First-principles data

1. 2H-AlN, magnesium–lithium defect pair (MgAl–LiAl), charge -1, spin 1, about Cs symmetry: PBEsol on HSE06 geometries sum of Al atomic spin populations 0.04 electrons, sum of Li atomic spin populations 0.06 electrons, sum of Mg atomic spin populations 0.01 electrons, sum of N atomic spin populations 1.90 electrons
2. amorphous In-Ga-Zn oxide (In:Ga:Zn = 2:1:3), In atom (bonded to 5 O; to 6 O without the defect; 2.16 Å from the defect) at an O vacancy (charge +2; the missing O was bonded to 3 In and 1 Zn; nearest metals Zn at 2.1 Å, In at 2.2 Å, In at 2.4 Å, In at 2.6 Å and In at 3.5 Å): r²SCAN (remark: such values missed their lab check, which had only other elements; a learned potential made the glass; includes a lasting rearrangement of the glass) ¹¹⁵In nuclear quadrupole coupling constant (C_Q) 244 MHz, EFG tensor asymmetry 0.20
3. Sb_i in amorphous W$_{4}$N, relaxed from the largest voids, mean over sites: RPBE on r2SCAN geometries (remark: not checked against measurements; a learned potential made the glass) solution energy relative to bulk Sb 1.85 eV
4. water attack on cluster-modeled SiGe (SiH$_{2}$(GeH$_{3}$)-OH) with Si-O bond rupture in aqueous solution, 3 further explicit waters, in pure water, associative path: LC-ωPBE-D3(BJ)/SMD//B3LYP-D4 (remark: this method missed its lab check; the change with temperature is unreliable) log10(k$_{Eyring}$/s⁻¹) per bond at 80 °C in pure water -3.4, log10(k$_{Eyring}$/s⁻¹) per bond at 160 °C in pure water -1.9
5. amorphous Ga-Zn oxide (Ga:Zn = 1:5), 15 O atoms (those within 4 Å of the defect) at an O vacancy holding two H (charge 0; as two H on metals; the missing O was bonded to 4 Zn; nearest metals Zn at 2.0 Å, Zn at 2.1 Å, Zn at 2.4 Å, Zn at 2.8 Å and Zn at 2.9 Å): r²SCAN (remark: not checked against measurements; a learned potential made the glass; includes a lasting rearrangement of the glass) mean initial-state O 1s core-level shift (CLS) in binding energy vs. the same atoms without the defect -0.05 eV
6. TMS-functionalized α-cristobalite SiO$_{2}$(101) with 2.4 O-TMS and 2.4 OH per nm², C atom (in a molecule with no bond to the surface; bonded to H, C and N; 0.5 Å above the adsorbate-free surface's top heavy atom) of intact adsorbed imidazole, coverage 0.61 per nm²: r2SCAN ΔSCF on r2SCAN+rVV10 geometries (remark: not checked against measurements; one of several forms of this termination) core-level C 1s binding-energy shift (relative to C bonded to H, C and N in gaseous imidazole, 1.37 and 1.37 Å from its heavy neighbours) -0.52 eV, initial-state part of the C 1s shift (relative to C bonded to H, C and N in gaseous imidazole, 1.37 and 1.37 Å from its heavy neighbours) 0.40 eV, final-state (screening) part of the C 1s shift (relative to C bonded to H, C and N in gaseous imidazole, 1.37 and 1.37 Å from its heavy neighbours) -0.92 eV
7. amorphous silicon oxyfluoride (SiOF) whose F atomic fraction is 7% (represented by Si$_{36}$F$_{8}$O$_{68}$), reaction Si-O + H2S → Si-SH + H-O of one molecule with one Si-O bond, at one 1.62 Å bond picked as typical, with the attacked Si bonded to 4 O, and the leaving O to 2 Si at an angle of 142° to the bond: transition-state theory on r2SCAN+rVV10 (remark: not checked against measurements; the glass is a bond-switching model; no tunnelling or back reaction) log₁₀ A (pre-exponential factor A in s⁻¹, with zero-point correction, 25 °C) 12.1, log10 of the rate constant in s⁻¹ from the pre-reaction complex at 400 °C -8.6, base-10 logarithm of the per-bond reaction rate in s⁻¹ under equilibrium with the gas phase (p = 1 bar, T = 400 °C) -11.7, log₁₀ A (pre-exponential factor A in s⁻¹, with zero-point correction, 400 °C) 11.4, log10 of the rate constant in s⁻¹ from the pre-reaction complex at 900 °C -0.2, base-10 logarithm of the per-bond reaction rate in s⁻¹ under equilibrium with the gas phase (p = 1 bar, T = 900 °C) -4.5
8. ceria (CeO2) in Fm-3m, Cu on Ce's site: HSE (remark: this charge state isn't settled) shortest Cu–O bond length, q = +5 1.84 Å, Δr(Cu) from the lattice site, q = +5 1.16 Å, shortest Cu–O bond length, q = +4 1.98 Å, Δr(Cu) from the lattice site, q = +4 1.06 Å, shortest Cu–O bond length, q = +2 1.82 Å, Δr(Cu) from the lattice site, q = +2 1.16 Å
9. monoclinic HfO2(010) between Mo(110) electrodes with 5.6 more O per nm², Hf atom (bonded to 5 O at 1.99 to 2.41 Å and 1 Mo at 3.44 Å; 2.0 Å from the defect's centre; 2.6 Å into the monoclinic HfO2(010) from the electrode's outer plane) at an O vacancy (1.7 Å into the monoclinic HfO2(010) from the electrode's outer plane) in a stack: r2SCAN ΔSCF (remark: atoms' shifts narrowly missed their lab check; one small model of the interface; a final state screened by an electron from the metal, up to 1 eV under the poorly screened one; the oxide's binding energies are probably too high) Fermi-referenced Hf 4f binding energy of the solid minus the vacuum-referenced value for HfF$_{4}$ gas -9.21 eV
10. gaseous GeCl3(acac), name: (acetylacetonato)trichlorogermane: binary-encounter-Bethe (BEB) theory on G0W0 levels//ωB97X-D3(BJ) (remark: not checked against measurements) electron impact energy at maximum σ$_{ion}$ 74 eV
11. H-covered Si(001)-2×1, strained by −1.5% in its plane, reaction H* + H* → H2(g) (recombinative desorption; both atoms leave one Si atom) with both atoms from the first of two neighbouring top atoms that aren't dimerised (SiH-H and SiH-H), 2.29 nm² cell: rev-vdW-DF2//r2SCAN+rVV10 (remark: not checked against measurements) pre-desorption reaction energy (to adsorbed products) 1.72 eV
12. IrSi in Pnma, Co migration by the vacancy mechanism, on Ir's site, paired with a vacancy of Ir, axes b < a < c, rich limits set by the pure elements or spontaneous vacancies, ignoring other compounds: optB86b-vdW on r2SCAN geometries (remark: the same calculation in r2SCAN missed its lab check; diffusion in real samples may be far faster) E$_{a}$ for diffusion, equilibrium c$_{v}$, Ir-rich 4.19 eV, E$_{a}$ for diffusion, equilibrium c$_{v}$, Si-rich 2.89 eV
13. reaction Ru(CH3)Cp(CO)2* → Ru(cyclo[CCHCHCHCH])(CH3)(CO)2* + H* on Ru(0001) precovered with 7.5 NH per nm², 1.59 nm² cell: harmonic transition-state theory on rev-vdW-DF2 (remark: this method missed its lab check on clean surfaces' barriers; the layer has a lower arrangement that the search missed; may be too fast, as any rise to the separated fragments isn't counted) base-10 logarithm of the forward reaction rate constant in s⁻¹ at 200 °C 10.0, base-10 logarithm of the forward reaction rate constant in s⁻¹ at 300 °C 10.4, base-10 logarithm of the forward reaction rate constant in s⁻¹ at 400 °C 10.6, log10 of the reactive sticking coefficient at 300 °C, neglecting site blocking by the layer 0.0
14. B$_{2}$Hf in #191, substitutional rhodium on the boron site (RhB): r²SCAN (remark: not checked against measurements; may not be converged with the cell's size) defect formation energy of dissolved Rh, chemical potentials fixed by bulk Rh and bulk B 4.36 eV
15. α-Al2O3 in R-3c, Li on Al's site, net spin 1 μB at charge -1 and 0 μB at charge -2: DD-r2SCAN double acceptor level (-/2-) above E$_{v}$ 2.53 eV, double acceptor level (-/2-) below E$_{c}$ 7.62 eV
16. aqueous-phase attack of the HF$_{2}$⁻ ion that cleaves the Si–N bond of Si(OH)$_{3}$-NH$_{2}$ (a cluster representing silicon nitride), no further explicit waters, etchant at 1 mol/L, associative path: ωB97M-V/SMD//B3LYP-D4 (remark: this method missed its lab check; with so few waters the barrier may be far off; ωB97M-V's Si-N barriers are far below those from measured etch rates) ΔE‡_elec(gas) contribution to ΔG‡ (25 °C) 37.5 kJ/mol, solvation contribution to the Gibbs free energy of activation (implicit solvent, 25 °C) 1.0 kJ/mol, zero-point energy contribution to the Gibbs free energy of activation at 25 °C 6.3 kJ/mol, thermal enthalpy contribution to the Gibbs free energy of activation at 25 °C -1.4 kJ/mol, −TΔS contribution to ΔG‡ at 25 °C 5.0 kJ/mol
17. hydroxylated monoclinic HfO$_{2}$($\bar{1}$11) with terminal and bridging OH densities of 2.3 and 2.3 nm⁻² respectively, band of the O-H stretch of hydrogen-bonded OH bonded to two Hf (the lower in wavenumber of 2 such; one mode per cell) at the reacting site after the step O-H* + O-Hf(OH)3* → (O)2Hf(OH)2* + H2O (earlier: HfCl4 binds at O-H and loses Cl as HCl, then H2O replaces the grafted group's Cl with OH, releasing HCl (three times)), 1.3 nm² cell: rev-vdW-DF2 (remark: the product may have lower forms) d$_{avg}$ of the bonds involved in the stretching mode 1.011 Å
18. trigonal Te in #152, interstitial copper atom ($\mathrm{Cu_{i}}$), with the pure elements as reservoirs: HSE (remark: an unsure finite-size correction; a lower state may be missing; not checked against measurements) energy of defect formation with the Fermi level at the gap centre 0.49 eV, E$_{f}$(q = +1, E$_{F}$ = E$_{VBM}$) 0.18 eV
19. clean Pt(111), ordered monolayer of the carboxylic acid C7H5F9O2 (R-COOH → RCOO* + ½ H2, R = 1H,1H,2H,2H-perfluorohexyl), 3 molecules per nm², 1 per cell: BEEF-vdW on rev-vdW-DF2 geometries (remark: not checked against measurements) monolayer formation energy per molecule from the uncoated substrate and the vapor (negative values favorable) -0.41 eV, bare-surface work function Φ$_{0}$ 5.92 eV
20. Ge(110) with a single hydrogen atom chemisorbed on each first-layer germanium atom, etch step (*Ge)(*GeH)Ge(OH)2 + H2O(g) → (*Ge)Ge(OH)3 + *GeH2 (H2O breaking the Ge-Ge chain bond; once the site has reacted with 1 H2O), 1.36 nm² cell: rev-vdW-DF2//r2SCAN+rVV10 (remark: r2SCAN+rVV10 missed its lab check on barriers) forward barrier from the adsorbed state 1.63 eV, E(TS) − E(separated reactants) 1.18 eV, reverse barrier height 0.65 eV
21. Ni_i in amorphous Y$_{2}$O$_{3}$, charge +3, Fermi level at mid-gap, mean over cells' lowest sites: r²SCAN (remark: not checked against measurements; a learned potential made the glass; the glass settled further in some cells) solution energy relative to bulk Ni 3.06 eV, dissolution energy with respect to a free Ni atom -1.53 eV
22. free-standing (11$\bar{2}$0) film of 8 cation layers cut from hexagonal (P-3m1) La$_{2}$O$_{3}$, indexed on a 3.9 × 3.9 × 6.1 Å cell, with 2 H2O taken up on each face per 41 Å² cell: r2SCAN+rVV10 (remark: not checked against measurements; sensitive to the arrangement of H; the k-mesh can miss a band edge) χ (bulk CBM, two-surface average) 0.69 eV
23. h-BN in #194, hydrogen–nitrogen defect pair ($\mathrm{H_{i}}$–$\mathrm{N_{B}}$), at the measured lattice, charge -2, spin 1/2, about C1 symmetry, nucleus: H with 1 N at 1.05 Å, part of the defect, 2.74 Å from the atom with the most spin: HSE A$_{iso}$(¹H) -1.97 MHz, ¹H dipolar hyperfine coupling T (A∥ = a$_{iso}$ + 2T) 7.68 MHz, net spin within the atom's Voronoi cell 0.019 electrons, N$_{s}$↑ − N$_{s}$↓ in the atom's PAW sphere -0.001 electrons, p-projected spin magnetization within the atom's PAW sphere 0.001 electrons
24. the gas-phase protolysis Pt(CH3)2(cod) + PH3 → Pt(CH3)(PH2)(cod) + CH4, cod: 1,5-cyclooctadiene: r2SCAN-D4//ωB97X-D3(BJ) (remark: the same calculation in ωB97M-V missed its lab check on transition metals' reaction enthalpies) heat of reaction ΔH at 298 K -91.0 kJ/mol